Computed values

[r2SCAN] HfN [Fm-3m], suspended 1.05 nm diameter [110]-oriented nanowire, wire stoichiometry Hf12N12, 24 atoms in the 1D unit cell, temperature 300 K, axial current flow (remark: not checked against measurements; magnetic here, unlike the bulk, perhaps spuriously): Sharvin conductance = 3.71 G₀, ballistic conductance per unit area = 0.334 ×10¹⁵ S/m², (G_bal/A)/(G_bal/A)_bulk = 0.289, CRTA conductivity divided by the bulk value at identical τ = 0.137, percentage of ballistic conductance carried by majority-spin electrons = 40 %
[PBEsol + non-self-consistent spin-orbit coupling on rescaled r2SCAN geometries] Pd2Si [P-62m], suspended 0.87 nm diameter [2-1-10]-oriented nanowire, wire stoichiometry Pd18Si9, 27 atoms in the 1D unit cell, temperature 300 K, axial current flow (remark: not checked against measurements; partly reconstructed from the ideal cut; very sensitive to the Fermi level): ballistic conductance at E − E_F = -0.2 eV = 2.45 G₀, ballistic conductance at E − E_F = -0.1 eV = 1.54 G₀, ballistic conductance at E − E_F = +0.1 eV = 4.79 G₀, ballistic conductance at E − E_F = +0.2 eV = 3.13 G₀
[PBEsol on rescaled r2SCAN geometries] NW2 [I41/amd], suspended 0.46 nm diameter [100]-oriented nanowire, wire stoichiometry W4N2, 6 atoms in the 1D unit cell, temperature 300 K, axial current flow (remark: not checked against measurements; very sensitive to the Fermi level; run without spin, though it may be magnetic): ballistic conductance at E − E_F = -0.2 eV = 3.00 G₀, ballistic conductance at E − E_F = -0.1 eV = 2.75 G₀, ballistic conductance at E − E_F = +0.1 eV = 1.99 G₀, ballistic conductance at E − E_F = +0.2 eV = 2.09 G₀
[RPBE on rescaled r2SCAN geometries] Al2Pt [Fm-3m], suspended 0.46 nm diameter [110]-oriented nanowire, wire stoichiometry Al3Pt, 4 atoms in the 1D unit cell, temperature 300 K, axial current flow (remark: not checked against measurements): Sharvin conductance = 3.97 G₀, ballistic conductance per unit area = 1.83 ×10¹⁵ S/m², (G_bal/A)/(G_bal/A)_bulk = 2.11, CRTA conductivity divided by the bulk value at identical τ = 1.52
[PBEsol + non-self-consistent spin-orbit coupling on rescaled r2SCAN geometries] Al3Ir [P63/mmc], suspended 0.79 nm diameter [10-10]-oriented nanowire, wire stoichiometry Al18Ir6, 24 atoms in the 1D unit cell, temperature 300 K, axial current flow (remark: not checked against measurements): ballistic conductance at E − E_F = -0.2 eV = 2.22 G₀, ballistic conductance at E − E_F = -0.1 eV = 2.53 G₀, ballistic conductance at E − E_F = +0.1 eV = 2.25 G₀, ballistic conductance at E − E_F = +0.2 eV = 1.88 G₀
[RPBE on rescaled r2SCAN geometries] Al3Ni2 [P-3m1], suspended 0.59 nm diameter [0001]-oriented nanowire, wire stoichiometry Al6Ni4, 10 atoms in the 1D unit cell, temperature 300 K, axial current flow (remark: not checked against measurements; gapped, so only thermal carriers conduct and the value is very unsure): Sharvin conductance = 0.319 G₀, ballistic conductance per unit area = 0.0863 ×10¹⁵ S/m², (G_bal/A)/(G_bal/A)_bulk = 0.192, CRTA conductivity divided by the bulk value at identical τ = 0.0633
[PBEsol on rescaled r2SCAN geometries] Mo2N [I41/amd], free-standing 0.93 nm diameter [100] nanowire, 24 atoms per repeat, as Mo16N8, 300 K, current along the wire (remark: not checked against measurements): ballistic conductance at E − E_F = -0.2 eV = 6.65 G₀, ballistic conductance at E − E_F = -0.1 eV = 5.28 G₀, ballistic conductance at E − E_F = +0.1 eV = 6.15 G₀, ballistic conductance at E − E_F = +0.2 eV = 3.93 G₀
[PBEsol on rescaled r2SCAN geometries] Al2Au [Fm-3m], suspended 1.17 nm diameter [100]-oriented nanowire, wire stoichiometry Al24Au12, 36 atoms in the 1D unit cell, temperature 300 K, axial current flow (remark: not checked against measurements; partly reconstructed from the ideal cut): ballistic conductance at E − E_F = -0.2 eV = 7.88 G₀, ballistic conductance at E − E_F = -0.1 eV = 8.98 G₀, ballistic conductance at E − E_F = +0.1 eV = 6.79 G₀, ballistic conductance at E − E_F = +0.2 eV = 6.83 G₀